DFT results

At the optB88-vdW//rev-vdW-DF2 level, the (211) facet of cubic AlMo3 (Pm-3n) (outer planes as cut: Mo2/Mo2/Al2Mo2/Mo2 at depths of 0.0/1.0/1.5/2.0 Å) (remark: not checked against measurements) shows a vacuum work function of 4.0 eV.

According to transition-state theory on r2SCAN+rVV10 (no better than guessing on published processes), the initial uptake of diethylzinc after the inhibitor (dimethylamino)trimethylsilane (100 Pa; a layer with a one-molecule gap in each cell wherever it stays) on clean Mo(110) vs. amorphous SiO2 with 4.1 OH/nm² (under 10 Pa of precursor) (remark: this method missed its lab check on sticking probabilities; first steps on ideal surfaces, not a film's selectivity; one patch of a glass that a learned potential made; the slab has a lower form; this approach missed its lab check on selectivity; uptake on Mo(110) may be too high; uptake on SiO2 may be too high) has a log10 of the Mo(110)/SiO2 uptake rate ratio at 150 °C of 6.7 and a log10 of the Mo(110)/SiO2 uptake rate ratio at 250 °C of 6.4.

At the HSE06 level, O on C's site next to P on Si's site in 4H-SiC (P63mc) (4H polytype, charge +2, spin 1/2, on the hexagonal site of C and the quasi-cubic site of Si, about Cs symmetry, nucleus: Si with 4 C at 1.87 to 1.92 Å, 3.09 Å from the atom with the most spin, mean of 2 alike) shows a local spin population from Voronoi analysis of 0.007 electrons, a spin-up minus spin-down s occupation in the atom's PAW sphere of 0.001 electrons, a local p-channel spin population (PAW-sphere projection) of 0.002 electrons and an integrated d spin density inside the atomic PAW sphere of 0.001 electrons.

At the r2SCAN+rVV10 level, a B atom (in B2H4; bonded to 4 H and B) of reacted B2H6 (split into B2H4 (on Ir and O) and 2 × H (on Ir)) on Ir(111)-(2×2)-O (θ = 1/4, fcc sites) (surface concentration Γ = 0.98 nm⁻²) (remark: other products may be lower) shows a shortest B-H bond distance of 1.19 Å, a distance from B to its farthest bonded H neighbor of 1.28 Å, a B–B bond length of 1.78 Å and a z coordinate relative to the highest non-hydrogen atom of the slab without adsorbate of 2.4 Å.